Simulation summary

compound & symmetry & case & theory & result \\
\hline
Ba4MnCrO4(CO3)2 & C2, No. 5 & - & r2SCAN+U+rVV10 & ρ 5.35 g/cm³; decomposition energy ΔE_d (compound minus competing phases) 43 meV per atom \\
Rb8Gd2O7 & P21/c & - & DFT-r2SCAN & ΔE_f -1.91 eV atom⁻¹ \\
EuGd2O4 & Cmcm, No. 63 & - & DFT-PBE & average volume per atom 15.4 A^3/atom \\
potassium hexafluorophosphate (KPF6) & Fm-3m, No. 225 & - & r2SCAN0 & magnetization M 0.00 Bohr magnetons per atom \\
TiBe & Pm-3m, No. 221 & NSP calculation & DFT-r2SCAN & ρ 3.76 g/cm³; cohesion energy 4.40 eV atom⁻¹; total density of states (TDOS) at E_F 0.24 per eV per atom \\
U2IrC2 & I4/mmm & - & DFT-r2SCAN & maximum on-site magnetic moment 1.15 μ_B; μ_0M 0.40 T; Fermi-level spin polarization magnitude 64 %; magnetic energy difference ΔE = E_other − E_FM (lowest-energy other order) 25 meV per magnetic atom \\
Co2Ni & Pnma & u: 4.0, double counting: fixed, kelvin: 600 & PBEsol+DMFT at 600 K with U = 4 eV and a fixed double counting & percentage of magnetic-ion-derived states at the poorer edge of the DMFT gap E_g, reported as 0 if E_g is zero or set by a wide band 0.0 % \\
ZnTe2O5 & Pbcn, No. 60 & - & DFT-r2SCAN & ΔE_f -1.21 eV atom⁻¹ \\
thallium cadmium trifluoride (TlCdF3) & P4mm, No. 99 & - & DFT-r2SCAN & magnetization M 0.00 Bohr magnetons per atom \\
CuNi4O5 & I4/m, No. 87 & - & r2SCAN+U & average volume per atom 9.3 A^3/atom \\
LaCu3Te3 & R-3, No. 148 & - & DFT-r2SCAN & computed minimum direct band gap 1.33 eV \\
witherite (barium carbonate) & Pnma, No. 62 & - & DFT-PBE & computed minimum direct band gap 4.47 eV \\